At the MACE-MPA-0 (machine-learned potential) level, Fe6PtPdAg2 (space group P4mm) shows an elastic constant C44 of 82.62 GPa, a Poisson's ratio (Hill average) of 0.322, a longitudinal speed of sound in a polycrystal of 4.640 km/s, a transverse speed of sound in a polycrystal of 2.377 km/s and an elastic Debye temperature of 328.4 K.
At the r2SCAN level, rhombohedral ordered In0.5Al0.5P0.75Sb0.25 (space group No. 160) (ε_biax = -2% in the (11-20) plane) shows a strain normal to the (11-20) plane of 1.452 %.
At the LDA level, orthorhombic CN (space group No. 58) (remark: doubtful: the k-points may have missed a band edge, or a crossing of bands) shows a mean electron effective mass of 1.02 electron masses.
At the r2SCAN level, orthorhombic TaCoRuAl5 (space group No. 25) shows a computed band gap of 0.00 eV.